Computed values

a free-standing (01-12) film of 8 cation layers cut from α (corundum, R-3c) Al2O3, indexed on a 4.8 × 4.8 × 13.0 Å cell, with 1 HF taken up on each face per 24 Å² cell by LDA on r2SCAN+rVV10 geometries (remark: not checked against measurements) → surface energy σ (mean of both faces, relative to the crystal and free HF at 0 K) 0.46 J/m2, E − E(bulk R-3c corundum + free HF) at 0 K 87.6 meV per cation, mean HF uptake energy per molecule, relative to the adsorbate-free film (negative if downhill) -2.385 eV